Calculated properties

Task: estimate the r2SCAN result for Ni6In2BiSb in Pmm2, #25 ((100)-plane biaxial strain: +1%, cell clamped out of plane).
Answer: mean distance to the nearest neighbour 2.519 Å, shortest distance from Sb to its first shell of neighbours 2.392 Å and longest distance from Sb to its first shell of neighbours 2.731 Å